Calculated properties

Calculations on an H atom (neighbours Ga at 1.69 Å (which has 3 O), Zn at 1.74 Å (3 O); nearest O at 2.56 and 2.65 Å) at interstitial H (charge -1; as H on metal; nearest metals Ga at 1.7 Å, Zn at 1.7 Å, Ga at 3.0 Å, In at 3.3 Å and Ga at 3.4 Å) in a-InGaZnO4 with r²SCAN (remark: such values missed their lab check, which had only other elements; a learned potential made the glass; the structure isn't a minimum in HSE06; usually not the lowest form at this charge) yield a nuclear quadrupole coupling constant C_Q of ²H of 0.060 MHz and an EFG asymmetry parameter η of 0.39.
With PBE0-D3(BJ)//ωB97X-D3(BJ), we obtain for the gas-phase dissociative electron attachment e⁻ + SiI(NMe2)3 → SiI(NMe2)2⁻ + NMe2 (remark: not checked against measurements) a thermodynamic threshold energy at 0 K of 2.03 eV.
Calculations on a vacancy of Si next to interstitial O in 4H-SiC in P63mc (4H polytype, charge +1, spin 1/2, on the hexagonal site of Si, about Cs symmetry, nucleus: Si with 4 C at 1.88 to 1.89 Å, 4.59 Å from the atom with the most spin) with r²SCAN on HSE06 geometries (remark: a lower, rearranged state exists; the isotropic part lacks core polarization) yield a Si-29 contact hyperfine constant of -6.88 MHz and an anisotropic ²⁹Si hyperfine constant b (A∥ = a + 2b) of -1.37 MHz.
With r²SCAN-D4//ωB97X-D3(BJ), we obtain for the reactant complex of the gas-phase abstraction Cu(iPr-amd) + OH → Cu(CH3CH(CH2)NC(CH3)NCH(CH3)CH3) + H2O (doublet; iPr-amd: N,N'-diisopropylacetamidinate) (remark: not checked against measurements) a H − H(separated reactants) at 298 K of -325.0 kJ/mol.
Calculations on the reaction Si-O + H2 → Si-H + H-O of one molecule with one Si-O bond in fluorosilicate glass (SiOF) with 7% F (modelled as Si36F8O68) (at one 1.62 Å bond picked for a low transition state, with the attacked Si bonded to 1 F and 3 O, and the leaving O to 2 Si at an angle of 135° to the bond) with r²SCAN+rVV10 (remark: the glass is a bond-switching model) yield a ΔE_ZPE (free gas + empty glass → pre-reactive complex) of 0.03 eV, a zero-point correction to ETS, with the free gas and the empty glass as reference of 0.12 eV and a change in zero-point energy on reaction (from the free molecule and the empty glass) of 0.24 eV.
With HSE06 (relaxed in HSE06), we obtain for an O vacancy in amorphous In-Ga-Zn oxide (In:Ga:Zn = 1:4:1) (mean over sites) (remark: a learned potential made the glass; not checked against measurements; the RPA puts such levels lower in energy; some of its traps are shallow in r2SCAN, and may ionise in a larger cell) a (+2/0) level's depth below the conduction band minimum of 0.22 eV, an EC − ε(+2/0) after any downhill hop in each charge state of 0.17 eV and a (+2/0) level depth below EC, both charge states fixed at one site of 0.37 eV.
Calculations on the gas-phase dissociation BMe(NH3)⁺ → BMe + NH3⁺ with ωB97M-V//ωB97X-D3(BJ) (remark: not checked against measurements) yield a dissociation energy at 0 K of 4.53 eV.
With RPBE//r²SCAN+rVV10, we obtain for the reaction O-H* + HfCp(NMe2)3 → O-Hf(C5H5)(NMe2)2* + HNMe2 (first ligand exchange) on hydroxylated monoclinic HfO2(-111), with 2.3 terminal OH and 2.3 bridging OH per nm² (1.31 nm² cell) (remark: not checked against measurements) a pre-reaction adsorption energy, negative when bound of 2.41 eV and a reaction energy for the lowest-energy site found, between separated reactants and separated products of -0.43 eV.
Calculations on MoO2Cl2 adsorbed on amorphous TiO2 with 4.1 OH per nm² (1.46 nm² cell) with optB88-vdW//r²SCAN+rVV10 (remark: not checked against measurements; one patch of a glass that a learned potential made) yield a molecular adsorption energy (negative if bound) of -1.27 eV.
Calculations on a N_{O}-V_{O} pair in zinc oxide ZnO (charge -1, Cs symmetry, local vibrational mode: the 3rd highest of 3, mainly a stretch of Zn-N) with r²SCAN (remark: its lab check passed, but had no case like this; may lie within the host's longitudinal optical band) yield a harmonic ¹⁴N → ¹⁵N isotope shift for the defect N atom of -15.5 cm⁻¹.
With ωB97M(2) with measured sublimation enthalpies, we obtain for the reaction Ir(C2H4)2Cp(g) + 9 NH3(g) → Ir(s) + 9 HCN(g) + 31/2 H2(g) (remark: the same calculation in ωB97M-V missed its lab check) an enthalpy of reaction at 298 K of 15.38 eV.
With r²SCAN+rVV10, we obtain for a single W adatom on Mo(110) with Co in a quarter of its top layer (remark: not checked against measurements; the added element's arrangement is assumed) a hopping diffusion barrier E_hop along the lowest-barrier direction of 1.036 eV and an energy barrier for the exchange mechanism with a surface atom of 1.351 eV.
Calculations on the band of the antisymmetric N-H stretch of weakly hydrogen-bonded NH2 bonded to Si (one mode per cell) at the reacting site after the step N-MoCl4* + NH3 → N-MoCl3(NH2)* + HCl (earlier: MoCl5 binds at N-H and loses Cl as HCl; one surface proton had also moved) on β-Si3N4(0001) with 6.0 NH2 and 6.0 NH per nm² (1.5 nm² cell) with rev-vdW-DF2 (remark: such values missed their lab check in r2SCAN+rVV10; the product may have lower forms) yield a ν̃_harm of 3463 cm⁻¹.
With r²SCAN+rVV10//rev-vdW-DF2, we obtain for the decomposition step of surface-bound cyclic C(CH2CH2)CHCHCHCHCH to cyclic C(CHCH2)CHCHCHCHCH plus adsorbed H on Ru(10-15) (remark: not checked against measurements) a reaction energy at infinite separation of the adsorbed species of -0.83 eV.
With B2GP-PLYP-D3(BJ)//ωB97X-D3(BJ), we obtain for gaseous MoOCl(OtBu) (name: (tert-butoxo)chlorooxomolybdenum) (remark: the singlet is spin-contaminated, so the true gap may differ much) an electronic energy difference (singlet minus triplet) of 0.19 eV.
With PBEsol, we obtain for a B1-SrO/B1-BaO (110) superlattice (3 and 1 cation planes in turn, stress-free, space group Pmmm, pseudocubic axes a ≤ b) (remark: the same calculation in PBEsol on the r2SCAN+rVV10 structure missed its lab check) an ε∞,aa of 3.99, an electronic dielectric constant ε∞ along b of 3.99 and an ε∞ (E ∥ c) of 4.00.